FeK<sub>2</sub>O<sub>4</sub> (space group Pnma, orthorhombic) | r2SCAN, calibrated | ⁵⁷Fe Mössbauer isomer shift δ -1.03 mm/s